barium strontium sulfide Ba3SrS4 (Pm-3m, #221) / DFT (LDA) (remark: doubtful: it includes the strain energy of another functional's geometry) / formation energy referenced to the Fm-3m phases of BaS and SrS: 25.09 meV atom⁻¹